Relaxed structures from a DFT study of interstitial O near the interface of amorphous Al2O3 on amorphous InGaZn4O7

They can include metastable forms and reference structures, such as a clean host or a free molecule. Learned potentials proposed many of the starting structures, and made any amorphous part.

A periodic cell (Al52Ga11In11O156Zn44, charge +2), relaxed in r2SCAN:
274
Lattice="11 0 0 0 11 0 0 0 25.5228" pbc="T T T"
O 2.172 0.306 0.048
Al 3.604 1.349 0.047
Zn 3.543 4.395 0.017
Zn 0.526 1.296 0.173
O 5.499 3.906 0.153
O 8.533 7.744 0.202
Al 10.669 4.567 0.343
Zn 2.235 6.952 0.39
Zn 10.503 7.887 0.379
Zn 5.092 8.64 0.42
Ga 6.626 0.509 0.538
In 7.532 5.813 0.616
O 6.989 9.737 0.645
O 3.214 8.822 0.811
Zn 8.618 2.343 1.409
O 2.986 5.573 1.453
O 6.038 7.179 1.481
O 3.958 1.899 1.7
O 10.406 1.545 1.828
O 7.726 4.024 2.042
O 10.829 4.47 2.137
O 0.905 7.579 2.056
O 6.847 1.421 2.153
In 5.652 3.217 2.22
In 7.763 8.454 2.165
Zn 4.468 6.465 2.362
Zn 1.347 5.678 2.593
O 8.808 6.663 2.65
Zn 2.376 8.857 2.642
Zn 10.749 10.893 2.786
Ga 3.081 0.939 3.032
O 9.548 9.386 3.006
Zn 0.362 2.775 3.112
O 1.708 10.66 3.06
O 4.84 4.814 3.366
Zn 10.486 7.659 3.437
In 8.95 4.817 3.617
O 3.846 7.853 3.64
O 4.469 10.918 3.706
Zn 6.397 0.521 3.8
O 2.153 2.401 3.795
O 7.008 9.567 3.762
Zn 5.2 9.043 4.422
O 1.891 5.443 4.484
O 5.203 2.394 4.58
O 10.227 3.351 4.662
In 3.358 3.843 4.712
O 0.995 8.377 4.724
Ga 8.734 10.023 4.68
O 10.385 0.137 4.807
Zn 5.666 5.881 4.804
O 7.419 5.005 5.093
Zn 2.631 7.244 5.074
Zn 1.184 10.355 5.141
O 9.913 6.308 5.16
O 7.776 0.529 5.382
Zn 4.437 0.746 5.576
O 6.411 7.414 5.651
Zn 9.625 1.659 5.77
In 0.328 4.791 5.856
Ga 8.177 6.866 5.93
O 8.96 8.692 5.97
O 2.608 0.352 6.114
In 6.328 3.361 6.111
O 4.625 4.739 6.129
O 5.081 9.927 6.188
In 10.889 8.004 6.471
O 1.891 3.59 6.689
O 3.395 7.768 6.77
O 8.325 2.788 6.893
Zn 6.72 10.845 6.89
Zn 1.589 1.653 7.003
O 8.746 4.173 6.955
Zn 5.434 8.259 7.225
O 5.687 1.588 7.258
O 0.98 9.522 7.321
Zn 3.043 9.686 7.266
O 0.753 6.312 7.408
O 10.758 1.374 7.548
O 9.988 4.205 7.642
O 8.695 6.799 7.821
Zn 4.726 5.229 7.984
Zn 2.491 6.913 8.215
O 6.41 4.207 8.252
O 6.768 9.632 8.392
Ga 2.096 3.851 8.543
Zn 4.279 1.168 8.578
O 5.542 6.883 8.577
Zn 0.184 10.719 8.554
Zn 6.838 2.443 8.833
Zn 7.257 5.814 8.841
Zn 10.409 5.841 8.804
O 2.613 2.106 8.88
Zn 10.216 2.632 8.874
O 3.924 10.297 8.925
In 8.361 8.538 9.092
O 3.183 5.165 9.151
O 0.537 3.971 9.545
O 9.563 10.157 9.572
O 8.577 2.21 9.944
O 2.404 7.742 9.89
O 5.683 1.391 10.018
Zn 5.722 10.241 10.071
O 1.205 10.966 10.202
O 10.45 7.018 10.306
O 7.549 7.078 10.383
Zn 5.496 7.329 10.44
Ga 8.614 0.409 10.668
In 2.878 9.632 10.687
In 2.111 1.712 10.98
Ga 1.11 7.264 11.069
Zn 3.473 5.119 11.247
O 4.803 8.903 11.303
O 7.265 10.396 11.266
Ga 8.289 3.426 11.415
O 6.531 3.848 11.371
Zn 10.808 10.015 11.383
Ga 5.304 2.422 11.473
O 3.643 3.194 11.503
Zn 0.4 4.416 11.467
O 9.478 4.779 11.645
Zn 8.947 7.008 11.743
O 3.438 0.336 11.856
O 9.895 0.603 11.932
O 4.944 6.164 11.955
O 1.185 8.831 12.023
O 1.701 5.768 12.054
O 0.749 2.682 12.225
O 9.404 8.75 12.581
Zn 6.418 5.292 12.81
O 8.366 2.43 12.981
Zn 4.726 7.865 13.026
Zn 7.712 9.64 12.999
O 5.563 1.587 13.185
Ga 10.195 1.977 13.168
Al 4.058 0.49 13.474
O 8.019 6.253 13.522
Zn 9.654 5.267 13.713
Zn 0.003 8.598 13.665
O 2.982 7.512 13.861
Al 1.963 6.055 14.008
O 0.14 6.653 14.119
O 6.39 8.352 14.075
Ga 7.007 2.332 14.229
Zn 1.578 2.63 14.174
Zn 4.277 3.235 14.155
O 2.7 4.405 14.209
O 6.181 4.053 14.342
O 0.192 1.161 14.397
O 3.175 1.613 14.396
O 10.404 3.671 14.351
O 4.217 9.93 14.355
O 7.197 10.694 14.594
Al 7.593 7.305 14.946
O 1.221 9.578 14.854
Al 2.84 8.866 14.971
Al 5.798 9.768 15.264
Al 0.344 10.949 15.582
O 7.767 1.874 15.834
O 9.116 7.77 15.792
O 1.692 5.985 15.891
Al 8.108 0.164 16.022
O 4.288 5.694 15.994
Al 0.057 6.732 15.979
O 9.679 10.379 15.964
Al 10.695 3.75 16.084
Al 2.863 4.487 16.128
Al 5.857 4.777 16.079
O 1.435 3.242 16.222
O 4.605 3.245 16.176
O 6.778 6.38 16.171
O 10.044 5.386 16.528
O 5.321 0.145 16.559
O 3.173 8.359 16.61
O 6.437 8.905 16.687
O 7.354 4.159 17.01
Al 9.711 8.931 16.994
O 0.861 0.532 17.071
Al 4.822 1.774 17.127
O 0.31 8.159 17.073
O 9.81 2.862 17.252
Al 3.54 6.493 17.444
Al 1.592 1.991 17.519
Al 7.923 2.531 17.574
Al 8.552 5.327 17.559
O 7.718 0.011 17.762
Al 6.426 7.444 17.781
O 3.259 1.521 17.931
O 2.999 4.743 17.902
Al 1.894 8.613 17.853
Al 6.069 10.237 17.996
O 6.143 2.319 18.235
O 5.058 6.49 18.422
O 7.802 6.602 18.534
O 2.438 7.181 18.654
O 9.452 9.414 18.681
O 2.195 10.021 18.831
O 1.074 2.938 18.91
O 8.767 1.899 19.126
Al 10.187 3.059 19.115
O 9.173 4.571 19.111
O 5.923 8.789 19.054
Al 3.303 0.328 19.247
O 5.065 0.115 19.333
Al 8.922 0.133 19.268
Al 2.48 4.179 19.466
Al 5.723 3.097 19.744
O 3.918 3.118 20.088
O 6.459 4.688 20.074
O 1.126 5.281 20.087
Al 5.192 5.924 20.099
O 0.712 8.392 20.139
Al 9.984 8.5 20.083
Al 8.177 5.617 20.165
O 10.654 0.233 20.273
Al 2.015 6.949 20.355
Al 1.17 10.126 20.425
O 9.299 6.999 20.485
O 3.562 5.588 20.645
Al 5.012 8.646 20.578
O 7.728 10.789 20.577
O 2.429 0.416 20.79
Al 6.077 0.343 20.874
O 10.528 3.009 20.952
O 3.284 8.345 20.996
O 5.861 2.062 21.165
O 5.845 7.165 21.195
Al 0.569 4.336 21.433
Al 10.723 1.408 21.683
O 9.515 9.184 21.672
O 5.283 9.977 21.682
Al 4.192 2.635 21.847
O 8.366 5.536 22.043
O 2.192 3.728 22.055
O 1.818 6.636 22.157
Al 9.009 7.286 22.215
Al 8.377 10.468 22.251
O 0.951 10.042 22.361
O 9.214 1.113 22.542
Al 3.278 5.338 22.515
Al 2.337 0.301 22.585
O 3.935 1.143 22.787
O 4.695 4.084 22.808
Al 2.952 8.075 22.769
O 6.818 0.312 23.027
O 1.044 1.589 22.957
O 10.79 4.785 22.977
O 7.616 7.942 23.025
Al 5.956 7.229 23.091
O 4.196 6.836 23.172
Al 8.957 4.552 23.339
O 10.418 7.483 23.307
O 7.541 3.366 23.403
Al 10.602 9.308 23.377
Al 5.055 10.569 23.407
O 3.246 9.844 23.52
Al 7.882 1.648 23.57
Al 0.811 6.344 23.669
Al 1.621 3.247 23.781
O 8.948 9.941 23.926
Al 6.026 4.212 23.976
O 2.265 5.081 24.093
O 5.753 8.869 24.137
O 6.512 5.878 24.203
O 1.925 7.858 24.254
Al 7.677 8.892 24.581
O 3.001 2.728 24.762
Al 2.119 9.561 25.043
O 5.038 0.415 25.11
O 0.375 3.139 25.119
O 9.059 4.721 25.126
O 0.288 9.549 25.096
O 7.994 1.48 25.305
O 0.33 6.129 25.433

A periodic cell (Al52Ga11In11O156Zn44, charge +2), relaxed in r2SCAN:
274
Lattice="11 0 0 0 11 0 0 0 25.5228" pbc="T T T"
Zn 3.546 4.403 0.018
O 2.176 0.313 0.055
Al 3.606 1.357 0.052
O 5.497 3.904 0.146
Zn 0.528 1.304 0.16
O 8.543 7.766 0.2
Al 10.674 4.58 0.342
Zn 2.253 6.957 0.376
Zn 10.512 7.905 0.398
Zn 5.095 8.65 0.417
Ga 6.63 0.523 0.536
In 7.55 5.844 0.624
O 6.992 9.753 0.634
O 3.216 8.828 0.804
Zn 8.624 2.356 1.407
O 2.998 5.588 1.454
O 6.04 7.201 1.483
O 3.961 1.906 1.705
O 10.415 1.564 1.821
O 7.734 4.038 2.048
O 6.853 1.437 2.149
O 10.832 4.487 2.138
O 0.898 7.601 2.069
In 5.664 3.228 2.199
In 7.763 8.486 2.161
Zn 4.475 6.484 2.373
Zn 1.348 5.704 2.579
O 8.785 6.681 2.637
Zn 2.386 8.87 2.631
Zn 10.766 10.908 2.768
Ga 3.08 0.946 3.037
O 9.557 9.413 2.979
Zn 0.366 2.789 3.103
O 1.711 10.663 3.066
O 4.872 4.822 3.354
Zn 10.483 7.689 3.462
In 8.946 4.845 3.614
O 3.844 7.877 3.638
O 7.011 9.634 3.739
O 4.461 10.94 3.73
Zn 6.378 0.581 3.819
O 2.158 2.414 3.794
Zn 5.227 9.049 4.428
O 1.918 5.456 4.463
O 5.242 2.401 4.604
Ga 8.732 10.076 4.643
O 10.227 3.372 4.655
In 3.386 3.849 4.685
O 10.391 0.172 4.794
Zn 5.686 5.869 4.809
O 0.972 8.373 4.775
O 9.928 6.323 5.119
Zn 2.629 7.273 5.068
Zn 1.165 10.341 5.149
O 7.477 5.049 5.169
O 7.79 0.579 5.396
Zn 4.426 0.743 5.604
O 6.378 7.452 5.596
Zn 9.632 1.67 5.783
In 0.341 4.82 5.785
Ga 8.152 6.908 5.903
O 8.951 8.711 5.871
O 2.585 0.344 6.132
In 6.365 3.375 6.146
O 4.618 4.748 6.112
O 5.081 9.928 6.196
In 10.825 7.989 6.515
O 1.823 3.593 6.681
O 3.353 7.764 6.793
O 8.407 2.875 6.889
Zn 6.727 10.853 6.891
Zn 1.568 1.647 7.017
O 9.043 4.145 7.123
Zn 5.421 8.265 7.227
O 5.705 1.582 7.274
O 0.917 9.526 7.342
Zn 2.99 9.675 7.287
O 0.66 6.229 7.421
O 10.73 1.452 7.588
O 8.719 6.917 7.756
Zn 4.731 5.251 7.972
O 6.37 4.183 8.207
Zn 2.437 6.878 8.209
O 6.753 9.649 8.398
Ga 2.09 3.849 8.524
O 5.607 6.87 8.545
Zn 4.279 1.157 8.571
O 9.067 4.344 8.573
Zn 0.141 10.75 8.566
Zn 7.359 5.751 8.812
O 2.612 2.107 8.863
Zn 6.802 2.462 8.896
Zn 10.151 2.656 8.944
Zn 10.408 5.803 8.889
O 3.895 10.292 8.922
O 3.177 5.165 9.132
In 8.323 8.54 9.113
O 0.522 3.982 9.498
O 9.555 10.138 9.598
O 2.355 7.739 9.866
O 5.653 1.362 10.039
O 8.517 2.107 10.005
Zn 5.697 10.224 10.074
O 1.189 10.966 10.204
O 7.565 7.035 10.375
O 10.447 7.017 10.354
Zn 5.526 7.292 10.416
Ga 8.584 0.349 10.716
In 2.864 9.616 10.681
In 2.118 1.696 10.972
Ga 1.11 7.258 11.094
Zn 3.474 5.108 11.239
O 4.782 8.857 11.273
O 7.244 10.305 11.274
Ga 8.28 3.389 11.42
O 6.522 3.82 11.366
Zn 10.809 9.998 11.389
Ga 5.287 2.402 11.49
O 3.63 3.183 11.496
Zn 0.4 4.396 11.45
O 9.479 4.736 11.644
Zn 8.94 7.002 11.754
O 3.438 0.317 11.857
O 4.95 6.144 11.941
O 9.857 0.541 11.994
O 1.198 8.829 12.037
O 1.704 5.746 12.051
O 0.727 2.654 12.197
O 9.404 8.728 12.607
Zn 6.42 5.271 12.804
O 8.365 2.425 13.005
Zn 4.728 7.848 13.008
Zn 7.715 9.612 13.024
O 5.559 1.57 13.196
Ga 10.191 1.952 13.173
Al 4.048 0.476 13.479
O 8.02 6.231 13.524
Zn 9.66 5.246 13.698
Zn 0.003 8.593 13.678
O 2.986 7.497 13.857
Al 1.963 6.042 14.008
O 0.143 6.641 14.116
O 6.383 8.332 14.082
Ga 7.002 2.32 14.24
Zn 1.57 2.633 14.168
Zn 4.275 3.221 14.17
O 2.699 4.394 14.212
O 10.426 3.662 14.349
O 6.176 4.042 14.344
O 0.203 1.159 14.405
O 3.165 1.607 14.389
O 4.216 9.919 14.357
O 7.195 10.679 14.602
Al 7.596 7.287 14.946
O 1.226 9.569 14.862
Al 2.843 8.85 14.969
Al 5.794 9.754 15.269
Al 0.349 10.944 15.587
O 7.766 1.863 15.842
O 9.118 7.761 15.792
O 1.691 5.977 15.891
Al 8.109 0.154 16.026
O 4.289 5.685 15.997
Al 0.055 6.724 15.976
O 9.683 10.372 15.965
Al 10.699 3.744 16.086
Al 2.86 4.482 16.133
Al 5.857 4.769 16.082
O 1.438 3.236 16.23
O 4.607 3.235 16.183
O 6.783 6.37 16.177
O 10.043 5.378 16.527
O 5.319 0.137 16.564
O 3.177 8.347 16.61
O 6.437 8.898 16.692
O 7.354 4.151 17.013
Al 9.714 8.923 16.994
O 0.861 0.526 17.079
Al 4.825 1.765 17.136
O 0.312 8.15 17.074
O 9.812 2.857 17.253
Al 3.544 6.489 17.446
Al 1.592 1.986 17.524
Al 7.926 2.525 17.578
Al 8.55 5.322 17.558
O 7.72 0.003 17.766
Al 6.43 7.439 17.786
O 3.26 1.518 17.937
O 3.001 4.741 17.906
Al 1.897 8.607 17.852
Al 6.071 10.23 17.999
O 6.146 2.314 18.241
O 5.062 6.485 18.425
O 7.806 6.599 18.537
O 2.443 7.179 18.657
O 9.457 9.411 18.681
O 2.198 10.015 18.831
O 1.076 2.936 18.915
O 8.77 1.895 19.129
Al 10.189 3.057 19.117
O 9.174 4.568 19.112
O 5.926 8.785 19.059
Al 3.305 0.322 19.248
O 5.067 0.112 19.334
Al 8.927 0.13 19.268
Al 2.48 4.178 19.469
Al 5.726 3.1 19.745
O 3.922 3.123 20.092
O 6.462 4.689 20.077
O 1.128 5.283 20.088
Al 5.195 5.926 20.104
O 0.716 8.391 20.142
Al 9.988 8.497 20.083
Al 8.181 5.617 20.167
O 10.658 0.235 20.273
Al 2.019 6.95 20.357
Al 1.172 10.126 20.425
O 9.306 6.996 20.486
O 3.565 5.592 20.65
Al 5.016 8.649 20.583
O 7.729 10.79 20.577
O 2.431 0.416 20.79
Al 6.079 0.345 20.873
O 10.53 3.013 20.954
O 3.287 8.349 20.997
O 5.865 2.064 21.166
O 5.846 7.167 21.2
Al 0.569 4.342 21.436
Al 10.726 1.412 21.683
O 9.516 9.186 21.669
O 5.285 9.982 21.684
Al 4.2 2.64 21.85
O 8.364 5.543 22.046
O 2.192 3.736 22.059
O 1.82 6.64 22.159
Al 9.01 7.293 22.215
Al 8.381 10.474 22.249
O 0.953 10.046 22.362
O 9.216 1.119 22.538
Al 3.28 5.345 22.518
Al 2.339 0.307 22.584
O 3.937 1.15 22.787
O 4.699 4.092 22.81
Al 2.954 8.082 22.769
O 6.822 0.318 23.03
O 1.046 1.593 22.961
O 10.79 4.795 22.979
O 7.618 7.95 23.026
Al 5.958 7.237 23.096
O 4.197 6.844 23.178
Al 8.959 4.562 23.342
O 10.419 7.489 23.307
O 7.546 3.375 23.405
Al 10.605 9.313 23.378
Al 5.058 10.577 23.408
O 3.248 9.853 23.52
Al 7.886 1.655 23.568
Al 0.81 6.354 23.67
Al 1.623 3.254 23.782
O 8.954 9.951 23.922
Al 6.032 4.222 23.978
O 2.268 5.091 24.098
O 5.754 8.878 24.135
O 6.515 5.889 24.213
O 1.923 7.869 24.251
Al 7.682 8.905 24.577
O 2.999 2.735 24.767
Al 2.121 9.572 25.04
O 5.04 0.426 25.111
O 0.374 3.151 25.116
O 9.062 4.735 25.13
O 0.291 9.562 25.097
O 8 1.491 25.303
O 0.337 6.144 25.439

A periodic cell (Al52Ga11In11O156Zn44, charge +1, net moment 1 μB), relaxed in r2SCAN:
274
Lattice="11 0 0 0 11 0 0 0 25.5228" pbc="T T T"
Al 3.606 1.361 0.032
Zn 3.532 4.416 0.038
Zn 0.504 1.303 0.092
O 5.473 3.894 0.167
O 8.547 7.798 0.208
Al 10.673 4.612 0.289
Zn 2.234 6.974 0.366
Zn 10.508 7.931 0.423
Zn 5.073 8.661 0.405
Ga 6.64 0.539 0.485
O 6.992 9.768 0.627
In 7.558 5.872 0.666
O 3.189 8.852 0.804
Zn 8.61 2.37 1.385
O 2.97 5.617 1.454
O 6.011 7.25 1.495
O 3.959 1.846 1.695
O 10.409 1.562 1.756
O 7.722 4.035 2.036
O 6.867 1.413 2.098
O 10.843 4.525 2.067
O 0.849 7.623 2.09
In 7.74 8.519 2.178
In 5.651 3.217 2.252
Zn 4.45 6.511 2.392
Zn 1.33 5.729 2.603
O 8.695 6.664 2.601
Zn 2.348 8.896 2.646
Zn 10.697 10.95 2.783
Ga 3.028 0.945 3.026
Zn 0.414 2.829 2.958
O 9.536 9.412 3.026
O 1.635 10.685 3.059
O 4.819 4.856 3.352
Zn 10.468 7.689 3.519
In 8.942 4.84 3.602
O 3.786 7.891 3.646
Zn 6.202 0.578 3.706
O 2.152 2.44 3.747
O 6.993 9.689 3.787
O 4.345 10.894 3.783
O 5.359 2.401 4.352
O 10.29 3.393 4.461
O 1.855 5.465 4.491
Zn 5.233 8.955 4.466
In 3.318 3.869 4.718
Ga 8.727 10.07 4.696
O 10.265 0.248 4.83
Zn 5.738 5.755 4.815
O 0.935 8.403 4.827
O 9.912 6.361 5.063
Zn 2.584 7.268 5.093
O 7.531 4.959 5.208
Zn 1.059 10.352 5.175
O 7.485 0.453 5.491
Zn 4.305 0.598 5.635
O 6.397 7.381 5.555
Zn 9.936 1.947 5.844
In 0.275 4.792 5.872
Ga 8.174 6.856 5.908
O 8.928 8.717 5.922
In 6.396 3.195 6.035
O 7.992 1.712 6.077
O 4.664 4.627 6.086
O 2.466 0.288 6.15
O 4.961 9.74 6.236
In 10.804 7.97 6.591
O 1.906 3.558 6.659
O 3.336 7.657 6.827
O 9.75 3.738 6.903
O 5.376 1.457 7.085
Zn 1.577 1.629 7.12
Zn 6.438 10.739 7.09
Zn 5.378 8.059 7.23
Zn 2.945 9.589 7.33
O 0.892 9.485 7.44
O 0.646 6.228 7.461
O 10.746 1.409 7.684
O 8.755 6.85 7.74
O 6.485 3.986 8.011
Zn 4.791 5.045 7.96
Zn 2.414 6.788 8.248
Ga 2.058 3.845 8.52
O 5.679 6.665 8.539
O 6.721 9.492 8.479
Zn 4.208 1.141 8.61
Zn 9.912 2.916 8.649
Zn 0.123 10.748 8.648
Zn 7.417 5.632 8.806
O 2.57 2.107 8.928
Zn 10.312 5.729 8.911
O 3.88 10.259 8.933
Zn 6.867 2.478 9.014
O 3.24 5.09 9.121
In 8.394 8.465 9.156
O 8.858 4.456 9.409
O 0.497 4.04 9.458
O 9.546 10.102 9.665
O 8.56 2.024 9.948
O 2.409 7.677 9.895
O 5.641 1.368 9.987
Zn 5.701 10.179 10.125
O 10.44 7.128 10.263
O 1.2 10.935 10.275
O 7.564 7.04 10.43
Zn 5.559 7.234 10.395
In 2.868 9.577 10.701
Ga 8.595 0.357 10.755
In 2.138 1.674 11.019
Ga 8.438 3.647 11.149
Ga 1.086 7.25 11.065
Zn 3.478 5.105 11.232
O 6.593 3.846 11.268
O 4.79 8.794 11.256
O 7.21 10.376 11.336
Zn 0.434 4.41 11.417
Zn 10.801 9.972 11.435
Ga 5.364 2.43 11.461
O 3.686 3.179 11.543
O 3.508 0.296 11.828
Zn 8.996 6.946 11.762
O 9.615 4.915 11.864
O 4.968 6.11 11.945
O 9.815 0.474 12.101
O 1.722 5.767 12.06
O 1.206 8.795 12.053
O 0.727 2.667 12.177
O 9.416 8.671 12.641
O 8.428 2.6 12.844
Zn 6.488 5.271 12.756
Zn 4.756 7.81 12.997
Zn 7.746 9.59 13.019
Ga 10.182 1.987 13.138
O 5.629 1.597 13.162
Al 4.11 0.506 13.446
O 8.008 6.227 13.595
Zn 0.021 8.574 13.703
Zn 9.672 5.277 13.818
O 3.023 7.515 13.876
Al 2.005 6.063 14.027
Ga 7.108 2.402 14.123
Zn 4.295 3.253 14.083
O 6.363 8.326 14.097
Zn 1.565 2.666 14.168
O 2.71 4.415 14.23
O 0.21 6.652 14.212
O 3.183 1.644 14.306
O 6.187 4.06 14.314
O 4.236 9.961 14.346
O 0.205 1.202 14.391
O 10.471 3.678 14.395
O 7.218 10.65 14.597
O 1.249 9.601 14.846
Al 7.583 7.306 14.966
Al 2.869 8.895 14.95
Al 5.804 9.761 15.256
Al 0.371 10.978 15.558
O 7.814 1.893 15.756
O 9.074 7.8 15.828
Al 8.139 0.183 15.975
O 4.337 5.691 16.002
O 1.803 6.008 15.974
Al 0.163 6.71 16.049
O 9.713 10.402 15.95
O 4.588 3.245 16.145
Al 10.732 3.751 16.115
Al 2.942 4.444 16.145
Al 5.889 4.775 16.051
O 6.815 6.373 16.22
O 1.473 3.251 16.252
O 5.326 0.16 16.55
O 10.088 5.4 16.569
O 3.195 8.399 16.598
O 6.407 8.91 16.698
O 7.385 4.148 16.978
Al 9.727 8.953 16.975
O 0.894 0.534 17.061
Al 4.825 1.783 17.102
O 0.33 8.184 17.075
O 9.835 2.846 17.258
Al 3.514 6.497 17.41
Al 1.601 1.997 17.535
Al 7.944 2.52 17.537
Al 8.534 5.367 17.535
O 7.737 0.051 17.723
Al 6.419 7.464 17.794
Al 1.922 8.65 17.834
O 3.274 1.54 17.936
O 3.054 4.73 17.927
Al 6.085 10.258 17.979
O 6.148 2.336 18.202
O 5.026 6.553 18.433
O 7.785 6.613 18.559
O 2.422 7.198 18.631
O 9.462 9.437 18.667
O 2.213 10.041 18.836
O 1.079 2.944 18.928
O 8.76 1.919 19.126
Al 10.181 3.08 19.113
O 9.166 4.589 19.093
O 5.97 8.827 19.071
Al 8.933 0.155 19.247
Al 3.322 0.349 19.249
O 5.082 0.139 19.326
Al 2.492 4.189 19.483
Al 5.731 3.107 19.715
O 3.931 3.117 20.105
O 6.447 4.7 20.051
O 1.124 5.306 20.069
Al 8.175 5.637 20.149
Al 5.184 5.94 20.085
O 0.718 8.419 20.144
Al 9.991 8.515 20.066
O 10.666 0.263 20.261
Al 2.015 6.971 20.335
Al 1.176 10.151 20.418
O 9.329 7.004 20.474
O 3.56 5.592 20.643
Al 5.032 8.655 20.57
O 7.741 10.809 20.558
O 2.439 0.433 20.789
Al 6.093 0.354 20.859
O 10.517 3.044 20.952
O 3.3 8.354 20.979
O 5.898 2.079 21.147
O 5.847 7.17 21.195
Al 0.55 4.383 21.424
O 9.506 9.204 21.65
Al 10.732 1.44 21.668
O 5.294 9.992 21.669
Al 4.254 2.644 21.846
O 2.163 3.777 22.049
O 8.333 5.572 22.027
O 1.821 6.661 22.143
Al 9.008 7.316 22.195
Al 8.386 10.497 22.232
O 0.947 10.073 22.359
O 9.22 1.141 22.52
Al 3.272 5.353 22.51
Al 2.344 0.325 22.58
O 3.949 1.164 22.777
O 4.698 4.099 22.818
Al 2.962 8.091 22.75
O 1.052 1.614 22.948
O 6.824 0.338 23.003
O 10.761 4.849 22.958
O 7.619 7.954 23.029
Al 5.961 7.238 23.095
O 4.198 6.85 23.168
Al 8.932 4.604 23.331
O 10.417 7.519 23.283
O 7.528 3.404 23.396
Al 10.601 9.332 23.37
Al 5.061 10.581 23.39
Al 7.883 1.686 23.535
O 3.254 9.861 23.495
Al 0.803 6.386 23.649
Al 1.633 3.274 23.767
O 8.948 9.968 23.906
Al 6.017 4.238 24.01
O 2.263 5.11 24.093
O 5.752 8.889 24.128
O 6.504 5.904 24.242
O 1.927 7.889 24.233
Al 7.685 8.915 24.575
O 2.997 2.753 24.767
Al 2.114 9.583 25.019
O 5.041 0.431 25.081
O 0.362 3.17 25.073
O 9.05 4.773 25.112
O 0.284 9.576 25.087
O 8.015 1.507 25.263
O 0.332 6.184 25.412
O 2.167 0.329 25.513
